dissociation of adsorbed SiCl<sub>3</sub>OH into SiCl<sub>2</sub>OH* and Cl* on Si-terminated t-MoSi<sub>2</sub>(112) (tetragonal) | rev-vdW-DF2 (remark: this method missed its lab check) | energy barrier for the surface reaction from the adsorbed initial state: 0.68 eV | transition-state energy relative to the gas-phase reactant: 0.13 eV
the reaction Al(Me-amd)Cl* → Al(Me-amd)* + Cl* on Al/Sc-terminated Al3Sc(111), Me-amd: N,N'-dimethylacetamidinate | r²SCAN+rVV10//rev-vdW-DF2 (remark: the same calculation in rev-vdW-DF2 missed its lab check) | energy barrier for the surface reaction from the adsorbed initial state: 0.32 eV